With GGA-PBEsol, we obtain for Pd at the coincidence-site-lattice interface Ru(0001)/β-Si3N4(0001) (one solute atom per 1.58 nm², matched at 25:3 surface cells, rotated by 30°, Si3N4 strained by 2.6% and 2.6%) (remark: the same calculation in r2SCAN missed its lab check; an idealized interface, with no sites tried inside the Si3N4; the fracture surfaces are metastable) a Rice-Wang change in work of separation per solute atom, solute on the Ru fracture surface (negative if embrittling) of -0.02 eV.